First-principles data

* tetragonal PbLiCa in I4/mmm: DFT-PBEsol formation energy from the elements -0.42 eV atom⁻¹
* tetragonal Ta3ZrSi4Te4 in I4mm, -1.2% biaxial strain in the (001) plane: DFT (LDA) calculated electronic band gap 0.00 eV
* orthorhombic NiLa2Sb in Amm2, on the lattice of Sc2NiSb: DFT-HSE06 calculated electronic band gap 0.00 eV
* CuZn2Ga in P4/mmm: DFT-HSE06 formation energy from the elements -0.03 eV atom⁻¹
* Cd2SCl2 in P-3m1: vdW-DF3-opt2 formation energy from the elements -1.02 eV atom⁻¹
* tetragonal Zn2Rh4HfSi in P4/mmm: DFT-HSE06 density of electronic states g(E) within roughly 0.2 eV on either side of the Fermi level 0.157 states/eV per atom, Voigt–Reuss–Hill shear modulus 84.99 GPa, polycrystalline Young's modulus (Hill) 225.3 GPa, second-order elastic constant C11 324.9 GPa, second-order elastic constant C12 135.8 GPa, second-order elastic constant C13 184.7 GPa
* orthorhombic In2SeMoO8 in Cmmm: SOGGA11 (remark: doubtful: the gap is so narrow that the bands may be crossed or inverted) calculated minimum direct band gap 0.242 eV
* tetragonal Zn2AsI in I-42d: DFT-r2SCAN static dielectric constant κ 12.7
* monoclinic Bi2SnIn2 in C2/m, +1% biaxial strain in the (100) plane, other dimensions held: optB86b-vdW (remark: doubtful) density of electronic states g(E) within roughly 0.2 eV on either side of the Fermi level 0.441 states/eV per atom
* wurtzite boron arsenide, -4.5% uniaxial strain along [0001]: WC ΔE vs. the undeformed cell 35.16 meV atom⁻¹, uniaxial stress σ (positive in tension) -18.94 GPa
* triclinic BaBSe3 in P1: SevenNet-0 (machine-learned potential) formation energy from the elements -0.93 eV atom⁻¹
* monoclinic ordered SnZr0.5Ti0.5S2Se2 in C2/m: r2SCAN+D3(BJ) (remark: without LO-TO splitting) ω_max(Γ) 327 cm^-1
* orthorhombic Ni5Mn in Cmmm, on the lattice of TaNi5: DFT (LDA) density of electronic states g(E) within roughly 0.2 eV on either side of the Fermi level 1.423 states/eV per atom, spin polarisation of the electronic states near the Fermi level -22.91 %, maximum site-projected spin moment 3.048 μ_B
* rhombohedral PtSnHfSe6 in R3, +2.4% biaxial strain in the (0001) plane: HSE06+D3(BJ) (remark: without LO-TO splitting) ω_max(Γ) 232 cm^-1
* orthorhombic PtTa in Pmma: PET-OMat-S (machine-learned potential) cell volume per atom 16.5 Å³/atom
* rhombohedral ordered Mg0.4Hg0.2Zn0.4Te in R3m: DFT-PBEsol cell volume per atom 31.3 Å³/atom
* orthorhombic AgPS in Pnma: DFT (LDA) formation energy from the elements -0.17 eV atom⁻¹
* tetragonal Pt2YBa in P4/mmm: optB88-vdW density of electronic states g(E) within roughly 0.2 eV on either side of the Fermi level 0.476 states/eV per atom, average Fermi velocity 5.629 10⁵ m/s
* tetragonal Zn3BeO4 in I-42m: DFT-r2SCAN (remark: without LO-TO splitting) ω_max(Γ) 673 cm^-1
* TiGaSi in Cmcm, +2.4% biaxial strain in the (001) plane, other dimensions held: DFT-r2SCAN lowest optical phonon frequency at Γ (imaginary shown as negative) 96.42 cm^-1
* tetragonal In2N in I4_1/amd, on the lattice of Sc2N: DFT-PBEsol calculated electronic band gap 0.00 eV
* trigonal Al2Fe3Si in P-3m1: PET-OMat-S (machine-learned potential) (remark: without LO-TO splitting) ω_max(Γ) 392 cm^-1
* hexagonal zirconium monoxide: PET-MAD-S 1.6 (machine-learned potential) (remark: without LO-TO splitting) ω_max(Γ) 552 cm^-1
* ZrAu3 in P63/mmc: PET-MAD-S 1.6 (machine-learned potential) formation energy from the elements -0.43 eV atom⁻¹